{"formula": "orthorhombic NbZrV2Si4", "sg": "No. 25", "case": "under an applied pressure of 12 GPa", "xc": "DFT (r2SCAN)", "longest distance from Si to its first shell of neighbours [Å]": 2.904, "change in volume [%]": -6.658}
{"formula": "monoclinic Si4C3Ge", "sg": "No. 8", "case": "uniaxial [001] strain of +2%", "xc": "DFT-PBEsol", "longest distance from Si to its first shell of neighbours [Å]": 2.047, "mean transverse strain [%]": -0.598}
{"formula": "monoclinic Ru2IrNiSi8", "sg": "No. 10", "case": "(001)-plane biaxial strain: -0.5%", "xc": "DFT (r2SCAN)", "longest distance from Si to its first shell of neighbours [Å]": 2.987, "strain normal to the (001) plane [%]": 0.800}
{"formula": "orthorhombic ZrPdSi2", "sg": "No. 31", "case": "uniaxial [001] strain of +1%", "xc": "DFT-PBEsol", "longest distance from Si to its first shell of neighbours [Å]": 2.924, "mean transverse strain [%]": -0.271}
{"formula": "monoclinic Y2GeSiO7", "sg": "No. 8", "case": "uniaxial [001] strain of -1.5%", "xc": "DFT-PBE", "longest distance from Si to its first shell of neighbours [Å]": 1.655, "mean transverse strain [%]": 0.514}
{"formula": "orthorhombic Ge3Si5", "sg": "No. 38", "case": "uniaxial [010] strain of -2.4%", "xc": "DFT (LDA)", "longest distance from Si to its first shell of neighbours [Å]": 2.379, "mean transverse strain [%]": 0.499}
{"formula": "monoclinic Co4Ni4Si3Ge", "sg": "No. 6", "case": "uniaxial [010] strain of -1%", "xc": "DFT-PBE", "longest distance from Si to its first shell of neighbours [Å]": 2.790, "mean transverse strain [%]": 0.387}
{"formula": "monoclinic CoPtNi2Si4", "sg": "No. 6", "case": "(001)-plane biaxial strain: +1%", "xc": "DFT (r2SCAN)", "longest distance from Si to its first shell of neighbours [Å]": 2.629, "strain normal to the (001) plane [%]": -0.894}
{"formula": "monoclinic SnSiO4", "sg": "No. 9", "case": "uniaxial [010] strain of +2.4%", "xc": "DFT (r2SCAN)", "longest distance from Si to its first shell of neighbours [Å]": 1.640, "mean transverse strain [%]": 0.143}
{"formula": "monoclinic GeSi5N8", "sg": "No. 6", "case": "(001)-plane biaxial strain: -3%", "xc": "DFT-PBEsol", "longest distance from Si to its first shell of neighbours [Å]": 1.754, "strain normal to the (001) plane [%]": 2.221}
{"formula": "monoclinic TaWSi4", "sg": "No. 12", "case": "uniaxial [100] strain of -1.5%", "xc": "DFT-PBE", "longest distance from Si to its first shell of neighbours [Å]": 2.714, "mean transverse strain [%]": 0.293}
{"formula": "orthorhombic SnSi2O6", "sg": "No. 21", "case": "uniaxial [010] strain of -2.4%", "xc": "DFT-PBEsol", "longest distance from Si to its first shell of neighbours [Å]": 1.623, "mean transverse strain [%]": 0.752}
{"formula": "SnSi4C2Ge3", "sg": "Cm", "case": "+1% biaxial strain in the (001) plane", "xc": "DFT (r2SCAN)", "longest distance from Si to its first shell of neighbours [Å]": 2.097, "strain normal to the (001) plane [%]": -0.562}
{"formula": "orthorhombic Co3NiSi8", "sg": "No. 65", "xc": "DFT-PBE", "longest distance from Si to its first shell of neighbours [Å]": 2.353}
{"formula": "Si2GeSn", "sg": "Pmma", "xc": "DFT (LDA)", "longest distance from Si to its first shell of neighbours [Å]": 2.406}
{"formula": "monoclinic SnSi3O8", "sg": "No. 10", "case": "(001)-plane biaxial strain: +1.6%", "xc": "DFT-PBEsol", "longest distance from Si to its first shell of neighbours [Å]": 1.853, "strain normal to the (001) plane [%]": -1.573}